Compound & Symmetry & Case & Method & Remark & Isotropic ⁷³Ge hyperfine constant [MHz] & ⁷³Ge anisotropic hf coupling A$_{aniso}$ (A∥ = A$_{iso}$ + 2A_aniso) [MHz] \\
\hline
diamond-cubic Ge & Fd-3m & vacancy of Ge, at the measured lattice, charge -1, spin 1/2, about Cs symmetry, nucleus: Ge with 3 Ge at 2.49 Å, with the most spin & r²SCAN on HSE06 geometries & probably depends on the cell's size; sensitive to the k-mesh; rough, as it's sensitive to the k-mesh; the isotropic part lacks core polarization & -154 & -12.3 \\
zinc-blende Si$_{0.5}$Ge$_{0.5}$ & - & hydrogen at an interstitial site (H$_\text{i}$), an ordered alloy, charge 0, spin 1/2, about C3v symmetry, nucleus: Ge with 4 Si at 2.38 to 2.41 Å and 1 H at 2.69 Å, 3.86 Å from the atom with the most spin, mean of 3 alike & PBEsol on HSE06 geometries & this charge is never the stable one; probably depends on the cell's size; sensitive to the k-mesh; the isotropic part lacks core polarization & -2.45 & -0.81 \\
α-quartz GeO2 & P3121 & vacancy of Ge, charge -3, spin 1/2, about C1 symmetry, nucleus: Ge with 4 O at 1.73 to 1.77 Å, 1.77 Å from the atom with the most spin & HSE06 & this charge is never the stable one; the isotropic part lacks core polarization & 27.3 & 0.50 \\
β-silicon nitride & - & carbon-on-nitrogen substitution complexed with a germanium-on-silicon substitution (CN–GeSi), charge 0, spin 1/2, on the N site with 3 Si at a mean 1.73 Å, about Cs symmetry, nucleus: Ge with 3 N at 1.82 Å and 1 C at 1.86 Å, part of the defect, 1.86 Å from the atom with the most spin & PBEsol on HSE06 geometries & the isotropic part lacks core polarization & 18.4 & -0.72 \\
4H-silicon carbide & P6$_{3}$mc, no. 186 & germanium-on-silicon substitution complexed with hydrogen at an interstitial site (Ge$_\text{Si}$–H$_\text{i}$), 4H polytype, charge 0, spin 1/2, on the quasi-cubic site of Si, about Cs symmetry, nucleus: Ge with 4 C at 1.95 to 1.96 Å, part of the defect, 2.5 Å from the atom with the most spin & HSE06 & this charge is never the stable one; the isotropic part lacks core polarization & -6.06 & -0.41 \\